Task: estimate the transition-state theory on HSE06-D3(BJ)//r2SCAN+rVV10 with a ωB97M-V cluster correction result for the reaction O-H* + POCl3 → O-POCl2* + HCl (first ligand exchange) on α-cristobalite SiO2(101) at a hydroxyl coverage of 4.9 nm⁻² (one OH per silanol Si) (1.63 nm² cell) (remark: r2SCAN+rVV10 missed its lab check on barriers).
Answer: log10 of the barrier-crossing rate in s⁻¹ per vacant site from the gas phase at 100 °C and 1 Torr -12.7, log10 of the barrier-crossing rate in s⁻¹ per vacant site from the gas phase at 200 °C and 1 Torr -10.0, log10 of the barrier-crossing rate in s⁻¹ per vacant site from the gas phase at 300 °C and 1 Torr -8.3, log10 of the barrier-crossing rate in s⁻¹ per vacant site from the gas phase at 400 °C and 1 Torr -7.0, log10 surface reaction rate constant (s⁻¹, from the adsorbed state, 100 °C) -10.1 and log10 surface reaction rate constant (s⁻¹, from the adsorbed state, 200 °C) -5.6

Task: estimate the transition-state theory on r2SCAN+rVV10 result for the reaction GaCH3(g) + H* → GaH(CH3)* (insertion in a surface bond) at a surface Ge atom on H-covered Ge(001)-2×1 (2.56 nm² cell) (remark: not checked against measurements; a lower path may exist).
Answer: log10 r (r in s⁻¹ per free site), from the gas phase at 1 Torr and 300 °C 2.3, log10 r (r in s⁻¹ per free site), from the gas phase at 1 Torr and 400 °C 2.4, log10 r (r in s⁻¹ per free site), from the gas phase at 1 Torr and 500 °C 2.4, log10 k_ads→TS (k in s⁻¹) at 300 °C 7.4, log10 k_ads→TS (k in s⁻¹) at 400 °C 8.1 and log10 k_ads→TS (k in s⁻¹) at 500 °C 8.6